According to r²SCAN+rVV10, TaWMoS6 (Cm, No. 8) has a DOS near EF (about ±0.2 eV) of 0.280 states/eV per atom.

According to WC, TaNb2C3 (I4/mmm) has a DOS near EF (about ±0.2 eV) of 0.306 states/eV per atom.

At the PBEsol level, Bi2O2Te (I4/mmm) shows a DOS near EF (about ±0.2 eV) of 0.044 states/eV per atom.

At the PBE level, the (110) face of L10 iron palladium (d_slab = 7.7 Å) shows a DOS near EF (about ±0.2 eV) of 0.978 states/eV per atom, an electron spin polarization in an energy window around EF of -70.00 % and a largest single-site spin moment (m_max) of 3.139 μ_B.

At the WC level, the (11-20) surface of CoNi2Si6 (P-3m1) (5.7 Å film) shows a DOS near EF (about ±0.2 eV) of 0.531 states/eV per atom.

At the LDA level, the (010) face of Pt2NiCd (C2/m, No. 12) (d_slab = 4.1 Å) shows a DOS near EF (about ±0.2 eV) of 1.831 states/eV per atom.

According to PBEsol, the (110) face of TaOs2Al (Fm-3m, No. 225) (d_slab = 6.5 Å) has a DOS near EF (about ±0.2 eV) of 0.823 states/eV per atom.

According to r²SCAN+rVV10, the (100) face of Cr3B4 (Immm, No. 71) (d_slab = 7.3 Å) (remark: doubtful) has a DOS near EF (about ±0.2 eV) of 0.695 states/eV per atom.